* amorphous In-Zn-O with In:Zn = 5:1, In atom (bonded to 6 O; 3.86 Å from the defect) at an O vacancy (charge +2; the missing O was bonded to 3 In; nearest metals In at 2.2 Å, In at 2.4 Å, In at 2.7 Å, Zn at 2.9 Å and In at 3.4 Å): HSE06 on r2SCAN geometries (remark: such values missed their lab check, which had only other elements; a learned potential made the glass) ¹¹⁵In nuclear quadrupole coupling constant (C_Q) 205 MHz
* amorphous InGaZnO_x (In/Ga/Zn molar ratio 3/2/1), In atom (bonded to 6 O at 2.06 to 2.51 Å), quenched structure 5, no defects: LAK on r2SCAN geometries (remark: such values missed their lab check, which had only other elements; a learned potential made the glass) ¹¹⁵In nuclear quadrupole coupling constant (C_Q) -220 MHz
* amorphous In-Ga oxide (In:Ga = 1:1), In atom (bonded to 6 O; 3.64 Å from the defect) at an O vacancy with one H 3.4 Å away (charge -1; as H on metal; the missing O was bonded to 3 In and 1 Ga; the metals nearest to the vacant site are In at 1.5 Å, In at 2.0 Å, Ga at 2.2 Å, In at 3.3 Å and Ga at 3.6 Å): HSE06 on r2SCAN geometries (remark: such values missed their lab check, which had only other elements; a learned potential made the glass; metals trap two of the electrons, and in HSE06 such forms are almost never as stable as charge +1) ¹¹⁵In nuclear quadrupole coupling constant (C_Q) -76 MHz
* amorphous In-Ga-Zn oxide (In:Ga:Zn = 3:1:1), In atom (bonded to 6 O; 3.76 Å from the defect) (the higher in coupling of 2 such) at an O vacancy holding two H (charge 0; as two H on metals; the missing O was bonded to 4 In; nearest metals In at 2.1 Å, In at 2.2 Å, In at 2.4 Å, In at 2.6 Å and In at 3.8 Å): HSE06 on r2SCAN geometries (remark: such values missed their lab check, which had only other elements; a learned potential made the glass; the structure isn't a minimum in HSE06) ¹¹⁵In nuclear quadrupole coupling constant (C_Q) 232 MHz